When HfTi2Ru3 (P4/mmm) is calculated with revTPSS, the theoretical E$_g$ is 0.0 eV.